V2CoPd intermetallic in P4/mmm, Ag-for-Pd substitution (Ag_Pd), substitution level 1/8 / PBEsol / energy of substitution 1.22 eV
AlBLi2S4 in I-4, Be-for-B substitution (Be_B), substitution level 1/8 / r2SCAN / energy of substitution 0.31 eV
palladium nickel germanide PdNiGe in P4/nmm, In-for-Ni substitution (In_Ni), substitution level 1/8 / PBEsol / energy of substitution 2.84 eV
Mn2CoGa intermetallic in F-43m, Cu-for-Co substitution (Cu_Co), substitution level 1/8 / PBEsol (remark: doubtful) / energy of substitution 0.82 eV
Pt2Bi3Te in P-3, P substituting for Te, 1 in 6 / r2SCAN / energy of substitution 0.56 eV
O6SnSrTe in P312, Nb-for-Sn substitution (Nb_Sn), substitution level 1/6 / PBEsol / energy of substitution -2.59 eV
Ba2CaAl2As4 in P-1, Ge substituting for Al, 1 in 8 / MACE-MPA-0+D3(BJ) (machine-learned potential) / energy of substitution 1.13 eV
magnesium lanthanum copper phosphide MgLaCuP2 in P3m1, In-for-Mg substitution (In_Mg), substitution level 1/6 / HSE06 (remark: doubtful: it includes the strain energy of another functional's geometry) / energy of substitution 1.73 eV
Ba2NbIrO6 in Fm-3m, La substituting for Ba, 1 in 6 / SevenNet-l3i5 (machine-learned potential) / energy of substitution -0.82 eV
CaAgBi intermetallic in Cmc2_1, Mg-for-Ag substitution (Mg_Ag), substitution level 1/8 / LDA (remark: doubtful: it includes the strain energy of another functional's geometry) / energy of substitution 0.34 eV
MgLa2Cu4Si3 in P-4m2, In substituting for Mg, 1 in 4 / PBEsol / energy of substitution -0.29 eV
Ta2Mo2Se5Te3 in P3m1, I substituting for Te (site 1 of 3), 1 in 9 / rVV10 / energy of substitution -0.58 eV
GaIn2P2Sb in I-4m2, Zn-for-In substitution (Zn_In), substitution level 1/10 / MACE-MPA-0 (machine-learned potential) / energy of substitution -0.19 eV
AsNi2PRh2 in P4mm, Co-for-As substitution (Co_As), substitution level 1/4 / MACE-MPA-0 (machine-learned potential) / energy of substitution 2.02 eV
PdCuTe4 in P2/m, P substituting for Te (next to 1 Cu and 2 Pd), 1 in 32 / r2SCAN / energy of substitution 0.59 eV
calcium copper zinc germanide Ca2Cu4ZnGe3 in P-4m2, Ga-for-Zn substitution (Ga_Zn), substitution level 1/4 / HSE06 / energy of substitution -0.25 eV
lanthanum gold sulfide LaAuS2 in Pc, Se-for-S substitution (Se_S) (next to 2 Au), substitution level 1/16 / HSE06 / energy of substitution 0.26 eV
Mo2NbSe4Te2, W-for-Mo substitution (W_Mo) (next to 6 Se) in a sheet, substitution level 1/6 / PBEsol (remark: doubtful: the cells may differ in a second way, such as a distortion that only some of them made, so their differences needn't come from the stated change) / energy of substitution 0.36 eV
calcium lanthanum selenide CaLaSe2 in I4_1/amd, P-for-Se substitution (P_Se), substitution level 1/16 / PET-OMat-S (machine-learned potential) / energy of substitution 0.57 eV
famatinite Cu3SbS4 in I-42m, Hf substituting for Sb, 1 in 4 / r²SCAN+SOC (remark: doubtful: it includes the strain energy of another functional's geometry) / energy of substitution -3.96 eV
tantalum molybdenum selenide Ta4MoSe10 in Cm, Nb-for-Ta substitution (Nb_Ta) (site 3 of 4), substitution level 1/12 / rVV10 / energy of substitution -0.21 eV
Zn3S2Se in P63mc, Cd substituting for Zn (next to 3 S and 1 Se), 1 in 24 / PET-OMAD-S (machine-learned potential) / energy of substitution 0.41 eV
barium indium bismuth phosphide Ba2In2Bi2P in C2/m, Sn-for-Bi substitution (Sn_Bi), substitution level 1/8 / HSE06 (remark: doubtful) / energy of substitution 0.24 eV
rubidium sodium magnesium fluoride Rb2NaMgF6 in I4/mmm, Ba-for-Rb substitution (Ba_Rb), substitution level 1/6 / LDA (remark: doubtful: it includes the strain energy of another functional's geometry) / energy of substitution -6.89 eV
Ga4N3P in Pm, O-for-N substitution (O_N) (site 3 of 3), substitution level 1/12 / vdW-DF2 (remark: doubtful: it includes the strain energy of another functional's geometry) / energy of substitution -2.12 eV
GeSiW in P4mm, Al-for-Si substitution (Al_Si) (next to 1 Ge, 4 Si and 5 W), substitution level 1/16 / PET-OMat-S (machine-learned potential) / energy of substitution 0.16 eV
ilmenite-type ZnTiO3 in R-3, Pb substituting for Ti, 1 in 8 / HSE06 / energy of substitution 8.12 eV
magnesium zirconium nitride MgZr3N in Cmcm, Ta-for-Zr substitution (Ta_Zr) (15-fold site), substitution level 1/18 / r²SCAN-L (remark: doubtful: it includes the strain energy of another functional's geometry) / energy of substitution 0.86 eV
rhombohedral BiAlO3 in R3c, Pt substituting for Al, 1 in 8 / HSE06 (remark: doubtful: it includes the strain energy of another functional's geometry) / energy of substitution 8.93 eV
Mn2Fe5Co intermetallic in I4/mmm, Al-for-Co substitution (Al_Co), substitution level 1/4 / PBEsol / energy of substitution -0.96 eV
Pt7Cu2 intermetallic in P-31m, Au-for-Cu substitution (Au_Cu), substitution level 1/6 / PBEsol / energy of substitution 0.56 eV
2H-aluminium nitride, Ag-for-Al substitution (Ag_Al), substitution level 1/36 / PBEsol / energy of substitution 7.74 eV